Computed values

crystal; system; theory; remark; result
diffusion of the Si self-interstitial along the Σ3 (111)[1-10] symmetric tilt grain boundary in fluorite NiSi2; -; DFT-r2SCAN; "not checked against measurements; the defect's lowest form includes an antisite, and might come apart"; "lowest activation energy for migration along the boundary minus that in the bulk -0.08 eV; migration barrier in the easiest direction minus the bulk's, plus the segregation energy -4.06 eV"
interstitial H at the asymmetric 70° grain boundary (10 -6 -4 1)/(8 -6 -2 -9) in hcp Ru; site ranked 1 of 112 from the most stable by a learned potential, 0.99 solute atoms per nm²; PBEsol + Landauer transport; the same calculation in r2SCAN missed its lab check on pure metals' clean boundaries; "ΔRA relative to the clean boundary 0.008 fΩ m²; AR 0.771 fΩ m²; average reflection probability R for electrons incident from the (10 -6 -4 1) grain 51.8 %; average reflection probability R for electrons incident from the (8 -6 -2 -9) grain 57.7 %; G/A (Landauer) 0.7103 ×10¹⁵ S/m²"